First-principles data

| Formula | Symmetry | Theory | Result |
|---|---|---|---|
| Fe2Ge (11-21) | P-62m, hexagonal | r²SCAN | surface energy 1.2 J/m2 |
| Ni4Sn (100) | Imma, orthorhombic | r²SCAN | surface energy 1.8 J/m2 |
| Fe2MgO6Pd | R3, rhombohedral | r²SCAN | largest atomic moment 3.79 μB; magnetisation 0.00 T; lead of parallel spins over the best other order -40 meV per magnetic atom |
| CaIn2N2 | R-3m, rhombohedral | strained cells' stresses (r2SCAN) | longitudinal modulus, as AMSET was given it 196 GPa |